First-principles data

r2SCAN gives neutral hydrogen in an interstitial position (Hᵢ) in orthorhombic cobalt ditelluride [Pnnm] (24 atoms/cell) a density of states within about 0.4 eV of the Fermi level of 0.743 states/eV per atom.